When the nickel monosilicide (111)/titanium carbide (100) interface is calculated with r2SCAN+rVV10, the work of separation per unit area is 2.86 J/m2, the shortest film–substrate distance is 1.87 Å and the work function of NiSi minus that of TiC is -0.118 eV.
When the titanium disilicide (010) (Cmcm)/boron arsenate (100) interface, fit 2 is calculated with r2SCAN+rVV10 (remark: this method failed a lab check: work of separation), the work of separation per unit area is 2.94 J/m2.
We ran r2SCAN+rVV10 on the Ti4O5(100)/Co2FeSi(111) interface and found that its work of separation per unit area is 4.02 J/m2, its shortest film–substrate distance is 1.96 Å and its work function of Ti4O5 minus that of Co2FeSi is -1.68 eV.
We ran r2SCAN+rVV10 on the gold(111)/scandium niobate (010) interface (remark: this method failed a lab check: work of separation) and found that its work of separation per unit area is 0.640 J/m2.